First-principles data

| formula | case | functional | remark | result |
|---|---|---|---|---|
| Li atom inserted into amorphous Al$_{3}$O$_{3}$N | defect charge +1, E$_{F}$ at mid-gap, mean over cells (lowest-energy site in each) | HSE06 on r2SCAN geometries | not checked against measurements; a learned potential made the glass | E$_{sol}$ vs. isolated Li atom -3.46 eV |
| aqueous cleavage of the Ge-Ge bond of GeH3-GeH3 (a cluster model of germanium) by water | direct reaction in pure water with 3 more waters included explicitly, no intermediate adduct | ωB97M-V/C-PCM//B3LYP-D4 | this method missed its lab check; no saddle was found, so a constrained structure stands in for it | G(TS1) − G(separated reactants) for Ge-O formation and Ge-Ge cleavage at 25 °C 184.1 kJ/mol |
| 180° polarization domain wall on (10$\bar{1}$0) in wurtzite-structure Al$_{0.796}$B$_{0.204}$N | zigzag inversion domain boundary (IDB*), single random configuration of 216 sites | LDA on r2SCAN+rVV10 geometries | not checked against measurements | domain wall formation energy (DWE) 255 mJ/m² |
| ionizing collision of an electron with a free CH$_{2}$FCF$_{2}$ molecule producing CH$_{2}$FCF + F⁺ + 2e | parent molecule: 1,1,2-trifluoroethyl radical | ωB97M-V//ωB97X-D3(BJ) | not checked against measurements | thermochemical threshold at 0 K 21.96 eV |
| a-In-Zn-O (In:Zn = 1:5) containing an O_i defect | at a site where it rests at charge 0 as a peroxide ion, with O bonded to Zn at 1.99 Å, In at 2.21 Å, and O bonded to Zn at 2.03 Å, In at 2.20 Å, In at 2.47 Å | DD-PBE0 | a learned potential made the glass; not checked against measurements, and a related check on crystals missed; one site in one model | (0/2-) defect level below the bottom of the conduction band 1.03 eV; (0/2-) defect level above the top of the valence band 1.80 eV |
| the reaction TiCl4* + H* → TiCl3* + HCl* on Al-terminated γ-TiAl(110) | - | harmonic transition-state theory on rev-vdW-DF2 | this method missed its lab check on barriers | log10 k$_{fwd}$ (s⁻¹ per site, unit coverages) at 200 °C -9.2; log10 k$_{fwd}$ (s⁻¹ per site, unit coverages) at 300 °C -5.0; log10 k$_{fwd}$ (s⁻¹ per site, unit coverages) at 400 °C -2.1; log10 of the reverse rate constant in s⁻¹ at 300 °C, per site at unit coverages 11.1 |
| bare (100)-oriented silicon surface with asymmetric dimers in a primitive (2×2) pattern | C atom (bonded to H, N and C; one of 2 alike) of intact adsorbed pyridine, coverage 0.85 × 10¹⁴ cm⁻² | r2SCAN ΔSCF on r2SCAN+rVV10 geometries | not checked against measurements; less sure, as electrons probably drifted into a level that the hole pulls down | core-level C 1s binding-energy shift (relative to C bonded to H, N and C in gaseous pyridine) -0.45 eV; final-state (screening) part of the C 1s shift (relative to C bonded to H, N and C in gaseous pyridine) -2.69 eV |
| In-Ga-Zn oxide (amorphous, 1:3:6 metal atomic ratio) | O atom (bonded to 1 Ga and 2 Zn; 2.93 Å from the defect) at an O vacancy holding two H (charge +2; as one H on metal and a hydroxyl; the missing O was bonded to 1 In, 1 Ga and 2 Zn; nearest metals Ga at 1.9 Å, Zn at 2.0 Å, Zn at 2.2 Å, In at 3.1 Å and Ga at 3.5 Å) | r²SCAN | such values missed their lab check; a learned potential made the glass | ¹⁷O quadrupolar coupling constant C_Q 4.79 MHz; electric field gradient asymmetry parameter 0.68 |